Computed values

orthorhombic tridymite (SiO2) (C2221) was studied in PBE, where its E_form equals -2.69 eV per atom. Experiment gives SiO2 (alpha quartz, P3121) a formation enthalpy of -910.7 kJ/mol (single crystal, 298.15 K). Within GFN1-xTB (tight binding), InGaN2 (P3m1) is found to have a mean atomic volume of 15.0 A^3/atom.